A 2D form of NiFeS2 was studied in DFT-PBE (remark: doubtful: the cell and its end members may not have kept one structure), where its alloy formation energy referenced to the corresponding FeS and NiS sheets equals -0.283 meV atom⁻¹.